Calculated properties

Q: What does r2SCAN on HSE06 geometries give for lithium incorporated on the gallium sublattice adjacent to indium incorporated on the gallium sublattice in GaN (charge -1, spin 1/2, about Cs symmetry, nucleus: Ga with 4 N at 1.88 to 1.97 Å, 3.85 Å from the atom with the most spin, mean of 2 alike)?
A: The ⁶⁹Ga nuclear quadrupole coupling eQV_zz/h is -19.3 MHz and the Voronoi atomic spin population ρ is -0.001 electrons.